Pt2Rh (space group P-3m1, #164), (0001) slab by r2SCAN+rVV10 -> γ_surf 1.87 J m⁻²
MgNdSi2 (space group I4_1/amd, #141), (116) slab by DFT-r2SCAN -> γ_surf 0.95 J m⁻²
6H-boron nitride (space group P6_3mc, #186), (21-30) slab by r2SCAN+rVV10 -> γ_surf 3.16 J m⁻²
Hf15Mg16N32Ti (space group P-4m2, #115), (112) slab by DFT-r2SCAN -> γ_surf 2.30 J m⁻²